Computed values

- HfNb2Mo3N6 (P-6m2), C substituting for N (site 1 of 3), 16.7% C: r2SCAN meta-GGA lattice parameter a 2.955 Å, lattice parameter c 16.70 Å, average nearest-neighbor distance at the 6-coordinate dopant site 2.181 Å, per-atom volume change ΔV/V<sub>0</sub> 0.314 %
- Sc3InN4 (Cmmm), neutral Sc vacancy (site 1 of 2), 32-atom cell, from the pure elements: PET-OMat-S+D3(BJ) (machine-learned potential) ΔE<sub>f</sub> 9.39 eV